## zirconium bismuth antimonide (Zr4Bi2Sb) (space group #122), P dopant on a Sb site (PSb), substitution level 1/4
DFT-r2SCAN results
unit-cell parameter a: 8.676 Å
lattice constant c: 8.809 Å
mean distance between the dopant and its 8 nearest neighbours: 2.778 Å
change in average atomic volume: -1.624 %

## In2AgSbTe2 (space group #8), Pb dopant on an In site (PbIn), substitution level 1/12
DFT-r2SCAN results
unit-cell parameter a: 8.012 Å
b-axis length: 13.75 Å
lattice constant c: 7.654 Å
mean distance between the dopant and its 4 nearest neighbours: 3.086 Å
change in average atomic volume: 0.577 %

## platinum nickel arsenide (Pt5NiAs) (space group #47)
DFT-PBEsol results
unit-cell parameter a: 3.857 Å
b-axis length: 3.859 Å
lattice constant c: 7.142 Å

## Mg4IrCu (space group I422), Ag substituting for Mg, 1 in 32
DFT-r2SCAN results
unit-cell parameter a: 6.329 Å
lattice constant c: 5.367 Å
mean distance between the dopant and its 15 nearest neighbours: 3.115 Å
change in average atomic volume: -0.324 %

## intermetallic MgLa2Zn4In3 (space group #21), Hg dopant on an In site (HgIn) (4-fold site), substitution level 1/9
DFT-r2SCAN results
unit-cell parameter a: 6.339 Å
b-axis length: 6.351 Å
lattice constant c: 11.30 Å
mean distance between the dopant and its 4 nearest neighbours: 2.710 Å
change in average atomic volume: -0.218 %

## SnSrS2F (space group #129)
DFT-r2SCAN results
unit-cell parameter a: 3.905 Å
lattice constant c: 14.07 Å
ρ_calc: 4.481 g/cm3
mean nearest-neighbour (NN) spacing: 2.503 Å
shortest interatomic contact: 2.407 Å

## Zr2TiSe6 (space group P-3m1), In substituting for Zr, 1 in 8
r2SCAN+D3(BJ) results
unit-cell parameter a: 3.715 Å
lattice constant c: 18.24 Å
mean distance between the dopant and its 6 nearest neighbours: 2.730 Å
change in average atomic volume: -0.350 %

## ReO2F3 (space group #14), W dopant on a Re site (WRe), substitution level 1/8
r2SCAN+rVV10 results
unit-cell parameter a: 5.367 Å
b-axis length: 4.848 Å
lattice constant c: 12.32 Å
mean distance between the dopant and its 4 nearest neighbours: 1.806 Å
change in average atomic volume: 0.688 %

## intermetallic Mg3La, slab model of the (0001) surface, thickness ≈ 8 Å
DFT-PBEsol results
unit-cell parameter a: 6.853 Å
mean nearest-neighbour (NN) spacing: 3.226 Å
thickness t measured between outermost atomic centres: 5.514 Å

## K5PdO2I (space group P4/mmm), Ca substituting for K (14-fold site), 1 in 20
DFT-r2SCAN results
unit-cell parameter a: 5.320 Å
lattice constant c: 9.071 Å
mean distance between the dopant and its 2 nearest neighbours: 2.172 Å
change in average atomic volume: -1.069 %

## rock salt ScN (space group #225), Ru dopant on a Sc site (RuSc), substitution level 1/16
DFT-r2SCAN results
unit-cell parameter a: 4.474 Å
mean distance between the dopant and its 6 nearest neighbours: 2.227 Å
change in average atomic volume: -1.592 %

## intermetallic CaCo3Ga2 (space group #191), Sr dopant on a Ca site (SrCa), substitution level 1/6
DFT-PBEsol results
unit-cell parameter a: 5.154 Å
lattice constant c: 3.793 Å
mean distance between the dopant and its 18 nearest neighbours: 3.155 Å
change in average atomic volume: 0.797 %

## neptunium boride (NpB12) (space group #225), C dopant on a B site (CB), 2.08% C doping
DFT-PBEsol results
unit-cell parameter a: 7.393 Å
mean distance between the dopant and its 5 nearest neighbours: 1.700 Å
change in average atomic volume: -0.826 %

## intermetallic Ca6IrAg5 (space group #12)
DFT-r2SCAN results
unit-cell parameter a: 5.112 Å
b-axis length: 15.36 Å
lattice constant c: 7.317 Å

## intermetallic Fe2IrCo5 (space group #139)
DFT-r2SCAN results
unit-cell parameter a: 3.979 Å
lattice constant c: 11.81 Å

## erbium gallium oxide (Er3GaO) (space group #221)
DFT-PBEsol results
unit-cell parameter a: 4.647 Å
ρ_calc: 9.723 g/cm3
mean nearest-neighbour (NN) spacing: 2.516 Å
average distance from Er to its 2 nearest neighbors: 2.323 Å

## tin selenide (SnSe), two-dimensional crystal
DFT-PBEsol results
unit-cell parameter a: 4.232 Å
thickness t measured between outermost atomic centres: 2.704 Å

## AlGa5N2As4 (space group #8)
DFT-r2SCAN results
unit-cell parameter a: 15.98 Å
b-axis length: 3.746 Å
lattice constant c: 7.579 Å
ρ_calc: 5.296 g/cm3
mean nearest-neighbour (NN) spacing: 2.164 Å
conventional-cell β: 103.5 deg

## lead selenide (Pb6Se5) (space group #12), Ga dopant on a Pb site (GaPb) (site 2 of 2), substitution level 1/18
DFT-r2SCAN results
unit-cell parameter a: 7.380 Å
b-axis length: 12.88 Å
lattice constant c: 7.498 Å
mean distance between the dopant and its 5 nearest neighbours: 3.010 Å
change in average atomic volume: -0.243 %

## sodium actinium lead sulfide (NaAcPb2S4) (space group #119)
DFT-HSE06 results
unit-cell parameter a: 5.989 Å
lattice constant c: 11.89 Å
ρ_calc: 6.171 g/cm3
mean nearest-neighbour (NN) spacing: 2.963 Å
average distance from S to its 6 nearest neighbors: 2.987 Å

## intermetallic Mn2Al (space group #139)
DFT-r2SCAN results
unit-cell parameter a: 2.773 Å
lattice constant c: 8.807 Å
ρ_calc: 6.711 g/cm3
mean nearest-neighbour (NN) spacing: 2.397 Å
shortest interatomic contact: 2.341 Å

## double perovskite La2MgGeO6, Ca dopant on a La site (CaLa), substitution level 1/8
DFT-r2SCAN results
unit-cell parameter a: 5.517 Å
lattice constant c: 13.29 Å
mean distance between the dopant and its 3 nearest neighbours: 2.414 Å
change in average atomic volume: -0.472 %

## tin platinum selenide (SnPt3Se8) (space group #164), Nb dopant on a Pt site (NbPt) (site 1 of 2), substitution level 1/9
r2SCAN+D3(BJ) results
unit-cell parameter a: 3.730 Å
lattice constant c: 22.66 Å
mean distance between the dopant and its 6 nearest neighbours: 2.640 Å
change in average atomic volume: 1.781 %

## magnesium titanium sulfide (MgTi4S8) (space group #166), Se dopant on a S site (SeS) (4-fold site), 3.12% Se doping
DFT-r2SCAN results
unit-cell parameter a: 6.855 Å
lattice constant c: 18.54 Å
mean distance between the dopant and its 4 nearest neighbours: 2.585 Å
change in average atomic volume: 0.560 %

## UPd5Al2 (space group I4/mmm), Sn substituting for Al, 25% Sn
DFT-PBEsol results
unit-cell parameter a: 4.161 Å
lattice constant c: 14.86 Å
mean distance between the dopant and its 12 nearest neighbours: 2.784 Å
change in average atomic volume: 2.929 %

## cesium barium iodide (Cs2BaI4) (space group #12)
DFT-r2SCAN results
unit-cell parameter a: 15.37 Å
b-axis length: 5.150 Å
lattice constant c: 10.52 Å
ρ_calc: 4.047 g/cm3
mean nearest-neighbour (NN) spacing: 3.578 Å
conventional-cell β: 116.2 deg
experiment: Cs2BaI4 (phase not stated): density 4.5 g/cm³ (Eu-doped)

## intermetallic Mg2IrAl3 (space group #166)
DFT-r2SCAN results
unit-cell parameter a: 5.250 Å
lattice constant c: 12.51 Å

## intermetallic Ti3Ni2Au3 (space group #189), Pt dopant on an Au site (PtAu), substitution level 1/9
DFT-r2SCAN results
unit-cell parameter a: 6.757 Å
lattice constant c: 3.054 Å
mean distance between the dopant and its 12 nearest neighbours: 2.808 Å
change in average atomic volume: -0.646 %

## zirconium ruthenium telluride (Zr6RuTe2) (space group #157)
DFT-r2SCAN results
unit-cell parameter a: 7.876 Å
lattice constant c: 3.632 Å

## In6NP4As (space group R3), Si substituting for P (site 2 of 2), 1 in 8
DFT-r2SCAN results
unit-cell parameter a: 7.082 Å
lattice constant c: 20.11 Å
mean distance between the dopant and its 4 nearest neighbours: 2.569 Å
change in average atomic volume: 0.742 %

## intermetallic RuIrCuAl (space group #99), Ag dopant on a Cu site (AgCu), substitution level 1/8
DFT-r2SCAN results
unit-cell parameter a: 2.754 Å
lattice constant c: 7.140 Å
mean distance between the dopant and its 13 nearest neighbours: 2.778 Å
change in average atomic volume: 3.385 %

## Y4RhNi (space group C2/c)
DFT-r2SCAN results
unit-cell parameter a: 8.849 Å
b-axis length: 13.28 Å
lattice constant c: 6.331 Å
ρ_calc: 5.738 g/cm3
mean nearest-neighbour (NN) spacing: 2.780 Å
conventional-cell β: 126.4 deg